First-principles data

| formula | system | theory | remark | result |
|---|---|---|---|---|
| *NH$_{3}$ + *O → *NH$_{2}$ + *OH on Mo(111) | - | rev-vdW-DF2 | - | N–H distance in the transition state, breaking bond 1.42 Å; r(H···O) of the newly forming bond in the transition structure 1.13 Å; magnitude of the TS imaginary frequency with the slab atoms held fixed 621 cm-1; net charge on the adsorbate at the saddle point (Bader partitioning) -1.08 e; ΔZPE‡ (forward) -0.14 eV |
| the reaction CH3CNHC* → CH3CNC* + H* on Ru(0001) | - | rev-vdW-DF2 | - | N–H distance in the transition state, breaking bond 1.53 Å; magnitude of the TS imaginary frequency with the slab atoms held fixed 1118 cm-1; net charge on the adsorbate at the saddle point (Bader partitioning) -0.76 e; ΔZPE‡ (forward) -0.21 eV |
| scission of chemisorbed CH$_{2}$NH into adsorbed CH$_{2}$N and adsorbed H on CsCl-type RuSi(110) with Ru/Si termination | - | rev-vdW-DF2 | - | N–H distance in the transition state, breaking bond 1.38 Å; magnitude of the TS imaginary frequency with the slab atoms held fixed 1133 cm-1; net charge on the adsorbate at the saddle point (Bader partitioning) -0.86 e; ΔZPE‡ (forward) -0.17 eV |
| the reaction HN(CH3)2* → N(CH3)2* + H* on Cu(111) | - | rev-vdW-DF2 | - | N–H distance in the transition state, breaking bond 1.85 Å; magnitude of the TS imaginary frequency with the slab atoms held fixed 433 cm-1; net charge on the adsorbate at the saddle point (Bader partitioning) -0.35 e; ΔZPE‡ (forward) -0.30 eV |
| adsorbed-state conversion of Ti(NH)Br$_{3}$ into Ti(HBr)NBr$_{2}$ on (100)-oriented TiN with nitrogen/titanium surface termination | - | rev-vdW-DF2 | - | N–H distance in the transition state, breaking bond 3.08 Å; r(Br···H) of the newly forming bond in the transition structure 1.44 Å; magnitude of the TS imaginary frequency with the slab atoms held fixed 127 cm-1; net charge on the adsorbate at the saddle point (Bader partitioning) -0.74 e; ΔZPE‡ (forward) -0.10 eV |
| loss of one H atom from adsorbed CH$_{3}$NH to the surface, forming CH$_{3}$N* and H*, on Al-terminated Al$_{3}$Ta(110) | - | rev-vdW-DF2 | - | N–H distance in the transition state, breaking bond 1.47 Å; magnitude of the TS imaginary frequency with the slab atoms held fixed 1402 cm-1; net charge on the adsorbate at the saddle point (Bader partitioning) -1.43 e; ΔZPE‡ (forward) -0.23 eV |
| reaction MoH(NH3)Cp2* → MoH(NH2)Cp2* + H* on Mo/N-terminated β-Mo2N(001) | - | rev-vdW-DF2 | - | N–H distance in the transition state, breaking bond 1.30 Å; magnitude of the TS imaginary frequency with the slab atoms held fixed 1028 cm-1; net charge on the adsorbate at the saddle point (Bader partitioning) -0.98 e; ΔZPE‡ (forward) -0.03 eV |
| reaction Hf(N(CH3)2)(NH3)* → Hf(N(CH3)2)(NH2)* + H* on Hf/N-terminated HfN(100) | - | rev-vdW-DF2 | the program warned about an electronic state; the barrier may be too low, as DFT didn't follow the whole path | N–H distance in the transition state, breaking bond 1.29 Å; magnitude of the TS imaginary frequency with the slab atoms held fixed 1206 cm-1; net charge on the adsorbate at the saddle point (Bader partitioning) -0.14 e; ΔZPE‡ (forward) -0.16 eV |
| elementary step NH$_{3}$* + Cl* → NH$_{2}$* + HCl* on Al/Ir-terminated IrAl(110) | - | rev-vdW-DF2 | - | N–H distance in the transition state, breaking bond 1.81 Å; r(H···Cl) of the newly forming bond in the transition structure 1.36 Å; magnitude of the TS imaginary frequency with the slab atoms held fixed 88 cm-1; net charge on the adsorbate at the saddle point (Bader partitioning) -0.54 e; ΔZPE‡ (forward) -0.14 eV |
| surface reaction NH$_{3}$* + O* → NH$_{2}$* + OH* on the Si-terminated (112) surface of tetragonal MoSi$_{2}$ | - | rev-vdW-DF2 | the surface itself rearranges; the barrier may be too low, as DFT didn't follow the whole path | N–H distance in the transition state, breaking bond 1.48 Å; r(H···O) of the newly forming bond in the transition structure 1.12 Å; magnitude of the TS imaginary frequency with the slab atoms held fixed 347 cm-1; net charge on the adsorbate at the saddle point (Bader partitioning) -1.62 e; ΔZPE‡ (forward) -0.12 eV |
| the reaction CHNH* → HCN* + H* on W(110) | - | rev-vdW-DF2 | - | N–H distance in the transition state, breaking bond 1.34 Å; magnitude of the TS imaginary frequency with the slab atoms held fixed 1311 cm-1; net charge on the adsorbate at the saddle point (Bader partitioning) -1.32 e; ΔZPE‡ (forward) -0.18 eV |
| NH$_{2}$* → NH* + H* over Ir(111) with a NH precoverage of 7.8 per nm² | slab area 1.03 × 10⁻¹⁴ cm² per cell | rev-vdW-DF2 | the barrier may be far too high, as the path may not begin at the reactant's lowest pose; the layer rearranges into a higher form than its reference, and a lower one may exist; the barrier may be too low, as DFT didn't follow the whole path | N–H distance in the transition state, breaking bond 1.58 Å; magnitude of the TS imaginary frequency with the slab atoms held fixed 611 cm-1; net charge on the adsorbate at the saddle point (Bader partitioning) -0.45 e; ΔZPE‡ (forward) -0.16 eV |